Calculated properties

gas-phase ion-pair formation e⁻ + GeMe2(OH)2 → GeMe(OH)2⁺ + CH3⁻ + e⁻ by PBE0-D3(BJ)//ωB97X-D3(BJ) (remark: not checked against measurements) → thermochemical threshold energy at 0 K 10.34 eV
GaP, point defect Mg_{Ga}, N_defect = 1e20 cm^-3, charge state -1, free-carrier scattering omitted by r2SCAN + T-matrix and Boltzmann transport (remark: this method missed its lab check on dopants that give free carriers; the defect's scattering is probably a little low) → lattice thermal conductivity at 300 K (with only the defect's force-constant change) 59.3 W/(m K)
gaseous InMe(NHMe), name: methyl(methylamido)indium by ωB97M-V//ωB97X-D3(BJ) → change in the cation's energy on relaxing from the neutral's geometry -1.19 eV, change in the anion's energy on relaxing from the neutral's geometry -0.39 eV
hydrogen-terminated Si(001) 2×1 surface, band of the bend of GeH bonded to three Si (2 modes per cell) at the reacting site after the step H* + H* → H2(g) (with one atom from each of two neighbouring top atoms that aren't dimerised (SiH-H and GeH-H); each site atom also has an outer H), 2.4 nm² supercell by rev-vdW-DF2 (remark: the product may have lower forms) → harmonic wavenumber (intensity-weighted mean) 541 cm-1